First-principles data

Mn3NiPt2Sb3 (Imm2) | DFT-r2SCAN | crystal density: 9.50 g/cm3 | ΔE vs. competing phases: 8 meV per atom | cohesive energy per atom: 4.23 eV/atom | density of states at the Fermi level: 0.29 per eV per atom
Cs2BiSbO4 (C2) | r²SCAN+rVV10 | heat of formation: -1.59 eV/atom
V5Cr2C5 (C2/m) | DFT-r2SCAN | cell volume per atom: 10.0 Å3/atom
Cu2SiS3 (Imm2) | DFT-r2SCAN | shear modulus of elasticity: 38 GPa | Young's modulus: 101 GPa
Ba4Bi2O9 (P-3m1) | DFT-r2SCAN | heat of formation: -2.11 eV/atom
Be2Ga2O5 (C2221) | DFT-r2SCAN | heat of formation: -2.33 eV/atom
BaSrCu4O4 (I-4m2) | DFT-r2SCAN | heat of formation: -1.50 eV/atom
nickel selenate (NiSeO4) (Cmcm) | DFT-PBE | magnetic moment: 0.00 Bohr magnetons per atom
LiCrVO6 (P1) | r²SCAN+U | crystal density: 2.40 g/cm3 | ΔE vs. competing phases: 50 meV per atom
K2Ag2SiS4 (Fddd) | DFT-HSE06 | computed E_gap: 3.39 eV
Y2Te3 (P21/m) | DFT-PBE | cell volume per atom: 37.1 Å3/atom
Ti6BeGe2 (P-62m) | DFT-r2SCAN | cell volume per atom: 15.6 Å3/atom